Within r²SCAN ΔSCF on r²SCAN+rVV10 geometries, a surface Co atom (bonded to H and 9 Co, and to B of the adsorbate; 0.1 Å above the adsorbate-free surface's top heavy atom; one of 2 alike) beside the adsorbed product of the step B2H6 → H* + B2H5* (B2H6 dissociates at its B-H bond) on bare Co(0001) (coverage 1.19 per nm²) (remark: its lab check passed, but had no case like this; the product may have lower forms; about the mean of a spin-split line) is found to have a Co 2p3/2 BE shift from the substrate signal of -0.05 eV, a Co 2p3/2 initial-state shift vs. the substrate line of -0.11 eV and a final-state component of the Co 2p3/2 CLS (referenced to the substrate line) of 0.06 eV.